DFT results

Task: estimate the r²SCAN result for Ni<sub>2</sub>GeSi (P2<sub>1</sub>/m, #11).
Answer: shear modulus 80 GPa and Young modulus 206 GPa

Q: What does HSE06 give for rhombohedral perovskite mercury titanate (R3c, #161)?
A: The E<sub>f</sub> is -1.94 eV per atom.

Q: What does HSE06 give for PdF<sub>2</sub> (palladium difluoride) (P2<sub>1</sub>/c, #14)?
A: The calculated E<sub>g</sub> (direct) is 2.90 eV, the calculated band gap including spin-orbit coupling is 2.80 eV, the calculated density is 4.94 g/cm^3 and the energy relative to competing phases is 14 meV per atom.
In the lab, PdF2 (phase not stated) shows a density of 5.76 g/cm³.

Q: What does r²SCAN give for Tl<sub>2</sub>Ni<sub>2</sub>O<sub>7</sub> (Fd-3m, #227)?
A: The calculated bandgap energy is 1.07 eV.

Task: estimate the r²SCAN+rVV10 result for wurtzite mercury(II) telluride (P6<sub>3</sub>mc, #186).
Answer: calculated density 7.82 g/cm^3, energy relative to competing phases 8 meV per atom, energy of cohesion 1.75 eV per atom and electronic DOS g(E<sub>F</sub>) 0.00 per eV per atom
Experiment gives HgTe (F-43m) a density of 8.17 g/cm³ and a cohesive energy of 71.7 kcal/mol, or 1.55 eV per atom.

Task: estimate the r²SCAN+U result for YCuO3 (P63cm).
Answer: calculated density 5.44 g/cm^3 and electronic DOS g(E<sub>F</sub>) 0.091 per eV per atom

Q: What does r²SCAN give for Li<sub>2</sub>MgNi<sub>3</sub>O<sub>8</sub> (P4<sub>3</sub>32, #212)?
A: The shear modulus is 74 GPa and the Young modulus is 188 GPa.

Task: estimate the r²SCAN result for Pd<sub>6</sub>B(001) (Pmn2<sub>1</sub>, #31) (remark: on the B side of (001), C next to Pd, O to B, at a higher saddle than the lowest, with the bond at 1.68 Å).
Answer: r²SCAN transition state energy for dissociative chemisorption of CO<sub>2</sub> 0.38 eV